DFT results

optB88-vdW//r2SCAN+rVV10 run on clean Ru(0001) surface, reaction [C5H6O2]H* + Ta(NMe2)5 → [C5H6O2]Ta(NMe2)4* + HNMe2 (Ta(NMe2)5 = pentakis(dimethylamido)tantalum) at a full inhibitor layer of acetylacetone (enol) (bound by Hacac → C5H7O2* + ½ H2; 2.5 per nm²), less one molecule per cell,, 1.57 nm² cell (remark: not checked against measurements) finished: transition-state energy (relative to the separated reactants) = -0.64 eV, activation barrier (from the adsorbed state) = 0.63 eV, reaction energy (from the separated reactants to the adsorbed products) = -1.62 eV, reaction energy (from the separated reactants to the separated products) = -0.75 eV